| Compound | Space group | System | Functional | Remark | Result |
|---|---|---|---|---|---|
| 2H-WSe2 | P63/mmc, #194 | Fe_W | r²SCAN+rVV10 | - | nearest-neighbour Fe–Se distance, charge state -3 2.49 Å; Fe dopant offset from the lattice site at q = -3 0.02 Å |
| α-GeSe | - | Fe_i | r²SCAN+rVV10 | this charge state isn't settled | nearest-neighbour Fe–Se distance, charge state +2 2.37 Å; nearest-neighbour Fe–Ge distance, charge state +1 2.35 Å; nearest-neighbour Fe–Ge distance, charge state 0 2.39 Å; nearest-neighbour Fe–Ge distance, charge state -1 2.30 Å |